First-principles data

formula; symmetry; system; theory; remark; result
rhombohedral InGaZnO₄ (R3m) with Zr substituting for 11.1% of the Zn (1.4×10²¹ dopants per cm³); -; host crystal with unmixed Ga and Zn layers at its undoped r2SCAN lattice constants, regularly spaced neutral dopants, without spin-orbit effects; LAK on r2SCAN geometries; not checked against measurements; rms electron–impurity matrix element times supercell volume at momentum transfer 0.73 Å⁻¹, 1.51 eV from the band edge 5 eV Å³
bare Mo(110); -; "MoO2Cl2 adsorbed on a full inhibitor layer of aniline (bound by aniline → C6H6N* + ½ H2; 2.6 per nm²), 1.54 nm² cell, gas at 10 Pa"; transition-state theory on r2SCAN+rVV10; "not checked against measurements; the adsorbed precursor is ionized, so this holds only at about one per cell; with estimated vibrations"; log10 θ_eq of the intact molecule at 400 °C, neglecting reactions -4.7
clean (111) surface of copper; -; "O atom (in CH3O; bonded to C, and to 3 Cu of the surface) of reacted Ge(OMe)4 (split into C3H9GeO3 (on Cu) and CH3O (on Cu)), θ = 1.14 nm⁻²"; r2SCAN+rVV10; other products may be lower; "interatomic distance between bonded O and C atoms 1.42 Å; distance from O to the nearest surface Cu atom 2.00 Å; longest O–Cu bond length to the surface 2.03 Å; height relative to the topmost heavy atom of the surface before adsorption 1.3 Å"
5-layer stack of MoS2 in AbA CaC BcB CaC AcA stacking; -; sites labeled bottom to top, uppercase for anions and lowercase for cations; HSE06 on r2SCAN+rVV10 geometries; not checked against measurements; calculated VBM–CBM gap 1.50 eV
Ru(CH3C(O)CHC(CH2)O)(acac)2 adsorbed on Ru(0001); -; acac: acetylacetonate; rev-vdW-DF2; close to its periodic image, so may depend on the cell's size; "largest Ru-O bond length inside the adsorbate 2.12 Å; C-H bond length of the adsorbed species 1.17 Å"
amorphous In-Ga-Zn oxide (In:Ga:Zn = 5:1:3); -; "O atom (bonded to 2 In and 1 Ga; 3.61 Å from the defect) at an O vacancy holding one H (charge -1; as H on metal; the missing O was bonded to 1 Ga and 2 Zn; nearest metals Zn at 2.0 Å, Zn at 2.0 Å, Ga at 2.1 Å, In at 2.6 Å and Ga at 3.3 Å)"; HSE06 on r2SCAN geometries; "such values missed their lab check; a learned potential made the glass; metals trap two of the electrons, and in HSE06 such forms are almost never as stable as charge +1"; ¹⁷O NMR quadrupolar coupling parameter C_Q 4.25 MHz
gas-phase dissociative electron attachment e⁻ + InH2(NMe2) → InH(NMe2) + H⁻; -; -; B2GP-PLYP-D3(BJ)//ωB97X-D3(BJ); not checked against measurements; 0 K thermochemical limit for the reaction 2.46 eV
anatase TiO2; I41/amd; vanadium (V, which isn't a vacancy) on Ti's site; DD-RSH-CAM; "less sure for a partly filled d or f shell; this method missed its lab check"; "E(+/0) - E_VBM 1.94 eV; E_CBM - E(+/0) 2.72 eV; E(0/−) - E_VBM 2.97 eV; E_CBM - E(0/−) 1.69 eV"
monoclinic hafnium oxide; P2₁/c, No. 14; Sn atom occupying a Hf lattice site, total magnetization (μB): 1 for q = -1, 0 for q = -2; HSE06; "one charge is never the lowest (negative U); the host also self-traps holes; such values missed their lab check"; photoluminescence linewidth at 0 K for recombination of a valence-band hole with the defect in charge state -2 0.58 eV
gas-phase reaction InCl2(NHiPr) → InCl2 + NHiPr; -; -; r2SCAN-D4//PBE0-D3(BJ); not checked against measurements; BDE_298 239.4 kJ mol⁻¹
gaseous TiF(NH2); -; name: amidofluorotitanium; ωB97M-V//ωB97X-D3(BJ); -; "Ti 4s contribution to the orbital occupied by the extra electron at the optimized anion geometry 62 %; Ti 3d contribution to the orbital occupied by the extra electron at the optimized anion geometry 24 %; contribution from outside the free atoms' occupied shells to the extra electron's orbital in the optimised anion 12 %; root-mean-square orbital radius r_rms of the excess electron (relaxed anion) 2.5 Å"
transition state of the gas-phase abstraction Ni(tmeda)Cl2 + CH3 → Ni(tmeda)Cl + CH3Cl; -; "doublet path; tmeda: tetramethylethylenediamine"; ωB97X-D3(BJ); spin-contaminated; "magnitude of ν_imag 639 cm⁻¹; additional inter-reactant Ni–C bond distance 2.35 Å; Mayer bond order of the extra nickel–carbon bond connecting the two reactant fragments 0.37; Hirshfeld fragment charge (first reactant) -0.11 e; α minus β electron population on the first reactant's atoms 1.14"
gas-phase dissociative ionization e⁻ + GeCl2(OMe2) → GeCl2 + Me2O⁺ + 2 e⁻; -; -; B2GP-PLYP-D3(BJ)//ωB97X-D3(BJ); not checked against measurements; 0 K thermochemical limit for the reaction 10.54 eV
intermediate of the gas-phase ligand exchange Ti(N(CH3)2)4 + SiH2Cl2 → Ti(N(CH3)2)3Cl + SiH2ClN(CH3)2; -; singlet, both breaking and forming bonds present, off the reaction path; ωB97M-V//ωB97X-D3(BJ); not checked against measurements; enthalpy at 298 K with respect to the infinitely separated reactants -26.8 kJ mol⁻¹
3C-SiC (F-43m) with Ga on 1.56% of the Si sites (7.6×10²⁰ cm⁻³); -; periodic array of neutral dopants, at the undoped r2SCAN lattice, no spin-orbit coupling; LAK on r2SCAN geometries; not checked against measurements; "Fermi level position below the valence band maximum 0.091 eV; E_C − E_F 2.161 eV"
reduced-density amorphous InGaZnO₄ (ρ = 5.53 g cm⁻³); -; "O atom (neighbours Zn at 1.95 Å (which has 4 O), Zn at 1.95 Å (4 O), Zn at 2.02 Å (4 O), Zn at 2.04 Å (4 O); 3.45 Å from the defect) at an O vacancy (charge 0; the missing O was bonded to 1 In, 1 Ga and 1 Zn; nearest metals Zn at 1.4 Å, Ga at 1.7 Å, In at 1.9 Å, Zn at 2.8 Å and Zn at 3.4 Å), spectrum broadened by 1 eV, photon energies calibrated using the experimental ZnO peak"; LAK with a full core hole on r2SCAN geometries; "not checked against measurements; a learned potential made the glass"; "σ_peak (O K-edge absorption, 1st of 4 peaks) 1.06 Mb; O K-edge XAS peak cross-section (peak 2 of 4) 1.04 Mb; oxygen K-edge X-ray absorption cross section at peak 3 of 4 0.60 Mb; O K-edge XAS peak cross-section (peak 4 of 4) 0.46 Mb"
polar orthorhombic (Pca21) HfO2 with Y on 12.5% of the cation sites, Ge on 6.25% of the cation sites and compensating vacancies on 3.12% of the O sites; -; stress-free, one quasi-random Hf26Y4Ge2O62 cell; LDA; not checked against measurements; "lattice constant a 5.175 Å; b-axis lattice parameter 5.022 Å; lattice parameter c 5.044 Å"
β-gallium oxide; C2/m, No. 12; O vacancy defect next to a C atom occupying an O lattice site, charge +2, on the O site with 4 Ga at 1.87 to 2.08 Å and the O site with 3 Ga at 1.84 to 1.94 Å, atom: Ga with 4 O at 1.88 to 2.19 Å and 1 C at 1.97 Å, 2.0 Å from the defect; r²SCAN; -; "ground-state Bader charge of Ga 1.73 e; Δq_Bader(Ga) relative to the pristine bulk -0.27 e"
gas-phase protolysis MoH2Cp2 + N2H4 → MoH(NH2NH)Cp2 + H2; -; -; transition-state theory with Eckart tunneling on ωB97M-V//ωB97X-D3(BJ); "this method missed its lab check on rates; one step's saddle wasn't found in DFT"; "log10 of the fraction of collisions leading to reaction at 100 °C (high-pressure limit) -41.8; log10 of the fraction of collisions leading to reaction at 200 °C (high-pressure limit) -34.0; log10 of the fraction of collisions leading to reaction at 300 °C (high-pressure limit) -29.0; log10 of the fraction of collisions leading to reaction at 400 °C (high-pressure limit) -25.4"
orthorhombic (Pca2_1) Hf₀.₅Zr₀.₅O₂(001) ferroelectric capacitor with W(110) electrodes at zero bias; -; 8-cation-layer ordered-alloy film, bcc-W electrodes strained to the film lattice, monodomain, sharp interfaces, P relative to cubic fluorite, top interface with 1/6 extra O per terminal cation; PBEsol on r2SCAN+rVV10 geometries; not checked against measurements; "interface-averaged electron Schottky barrier in the up-polarized state minus that in the down-polarized state 0.00 eV; energy difference between the two polarisation directions (upward minus downward) -0.07 J/m2"
gas-phase reaction IrCl(CO)2 + H2 → IrH(CO)2 + HCl; -; -; ωB97M(2)//PBE0-D3(BJ); "not checked against measurements; the saddle lies below the separated products; oxidative addition wasn't searched"; one-step enthalpic barrier at 298 K, measured from the isolated reactants 35.7 kJ mol⁻¹
adsorbed F₂ on a bare α-Al₂O₃ (0001) surface; -; coverage 0.73 per nm², reacted: split into 2 × F (on Al), 1 F-F bond opened; RPBE-D3//r2SCAN+rVV10; "not checked against measurements; the gap nearly closes, so it's sensitive to the cell and method"; reactive adsorption energy from the gas (negative if exothermic) -5.10 eV
the gas-phase dissociative ionization e⁻ + ScCl2(SMe) → ScCl2⁺ + SMe + 2 e⁻; -; -; r2SCAN-D4//ωB97X-D3(BJ); not checked against measurements; 0 K thermochemical limit for the reaction 10.69 eV
(101̄4) NiCl₂ surface; -; reaction NiH* + Cl* → Ni vacancy + NiHCl(g) at a top Ni atom (originally bonded to 5 Cl), 1.44 nm² supercell; RPBE//r2SCAN+rVV10; "not checked against measurements; a state may be metastable"; desorption energy of the volatile etch product 1.72 eV